Computed values

According to DFT-r2SCAN, vacancy-mediated migration of tin in MoP (molybdenum phosphide) (No. 187) (occupying the Mo lattice site, associated with a missing Mo atom) (remark: a structure wasn't relaxed in its final electronic state) has a Bader charge of Sn (at the transition state) of 0.90 e, a magnetic moment of Sn (at the transition state) of 0.01 μB, a relaxation volume (at the transition state) of 15.8 Å³, a shortest Sn-P distance (at the transition state) of 2.55 Å and a shortest Sn-Mo distance (at the transition state) of 2.94 Å.
At the HSE06-D3(BJ) on r2SCAN+rVV10 geometries level, one H2O molecule on free-standing monolayer 1H-MoS2 with a hole of one ring (three Mo and three S columns) (remark: r2SCAN+rVV10 missed its lab check on the few such cases measured; the empty sheet may be in a higher spin state; one such state, which may not be the lowest) shows an energy relative to the free gas (chemisorbed) of -1.99 eV.
At the DFT-HSE06 level, Lu on Hf's site next to a vacancy of O in monoclinic HfO2 (P21/c) (on the O site with 3 Hf neighbours at a mean 2.08 Å, net spin 0 μB at charge +1 and 1 μB at charge 0, in a metastable form at charge 0) (remark: such values missed their lab check) shows a relaxation energy (charge +1, from the geometry of charge 0) of 1.31 eV, a Huang Rhys factor (charge +1, from the geometry of charge 0) of 44, an effective phonon energy (charge +1, along the +1/0 configuration coordinate) of 25 meV, a relaxation energy (charge 0, from the geometry of charge +1) of 1.32 eV, a Huang Rhys factor (charge 0, from the geometry of charge +1) of 43 and an effective phonon energy (charge 0, along the +1/0 configuration coordinate) of 26 meV.
According to DD-r2SCAN, the Ti_Si-Va_N complex in beta-silicon nitride (No. 176) (nitrogen site having 3 silicon neighbours, mean distance 1.74 Å, excess of spin-up over spin-down worth 1 μB at charge -2 and 2 μB at charge -3) (remark: the spin is unsure) has a mass-weighted displacement ΔQ between the charge states (-2/-3) of 1.19 amu^½ Å and a largest displacement of an atom between the charge states (-2/-3) of 0.11 Å.
At the DD-PBE0 on HSE06 geometries level, the Sb_Sn-Va_Sn complex in rutile tin dioxide (charge -2, spin 1/2, about C1 symmetry, nucleus: Sn with 6 O at 2.04 to 2.09 Å, 3.98 Å from the atom with the most spin) (remark: not fully relaxed; the isotropic part lacks core polarization) shows an isotropic ¹¹⁹Sn hyperfine coupling a of 20.5 MHz and an axial ¹¹⁹Sn hyperfine coupling b (A∥ = a + 2b) of -0.33 MHz.
According to DFT-r2SCAN, the Ga_Ge-Li_i complex in Ge (germanium) (at the measured lattice, charge 0, C3v symmetry, atom: the defect's Li, with 1 Ga and 9 Ge as neighbours) has an on-site force constant (stiffest axis, with all other atoms held) of 3.35 eV/Å², an on-site force constant (middle axis, with all other atoms held) of 3.09 eV/Å² and an on-site force constant (softest axis, with all other atoms held) of 3.01 eV/Å².
According to r2SCAN+rVV10, non-polar orthorhombic HfO2 (space group Pbcn) co-doped with 6.25 cat.% La and 6.25 cat.% Nb (-2% biaxial strain relative to the polar phase's (001) plane, lowest-energy orientation for this phase, one Hf28La2Nb2O64 SQS cell) has an effective coordination number of La of 6.7, a mean bond length of La of 2.394 Å, an effective coordination number of Hf of 5.8, a mean bond length of Hf of 2.081 Å, an effective coordination number of Nb of 5.6 and a mean bond length of Nb of 1.998 Å.
At the HSE06 on r2SCAN geometries level, an O atom (bonded to 1 In and 2 Ga; 3.79 Å from the defect) at interstitial H (charge -1; as H on metal; nearest metals Ga at 1.7 Å, In at 1.8 Å, Ga at 2.3 Å, In at 2.8 Å and Ga at 3.6 Å) in amorphous indium gallium oxide with an atomic In:Ga ratio of 1:5 (remark: such values missed their lab check; a learned potential made the glass; usually not the lowest form at this charge) shows a quadrupole coupling C_Q of ¹⁷O of 6.33 MHz.
According to DFT-PBEsol, polar orthorhombic HfO2 (space group 29) with cation-site Y at 6.25% and compensating O vacancies on 1.56% of the O sublattice (-1% biaxial strain relative to the polar phase's (111) plane, lowest-energy orientation for this phase, one Hf30Y2O63 SQS cell) (remark: not checked against measurements) has an energy relative to the polar Pca21 film of -0.2 meV per formula unit.
According to HSE06+rVV10 on r2SCAN+rVV10 geometries, one Re atom on a substrate-free 1T-HfS2 single layer with an isolated S vacancy in the upper atomic plane of S (remark: the same calculation in r2SCAN+rVV10 missed its lab check) has a binding energy (at its deepest site, against the free atom, positive if bound) of 4.76 eV, an energy relative to the free atom (at the transition state for passing through) of -2.55 eV, an energy relative to an adatom on the pristine sheet (at its deepest site) of -1.20 eV and an energy relative to an adatom on the pristine sheet (at the transition state for passing through) of 1.00 eV.
According to rev-vdW-DF2, SiHCl2 adsorbed on Si-terminated IrSi(011) (axes b < a < c) precovered with 4.4 PF3 per nm² (cell cross-section 1.57 nm^2) (remark: this method missed its lab check on clean surfaces; an adsorbed state may be short-lived) has a change in adsorption energy from the clean surface (positive if weaker) of 1.49 eV.
At the optB88-vdW//rev-vdW-DF2 level, the reaction Ir(MeCp)(chd)* → Ir(chd)* + (MeCp)* on Ir(111) precovered with 5.6 CO per nm² (1.61 nm² cell, chd: 1,3-cyclohexadiene) (remark: this method puts whole depositions too far uphill; includes a transfer of charge that depends on the cell, and is probably overstated) shows a reaction energy (each species adsorbed separately) of -2.45 eV.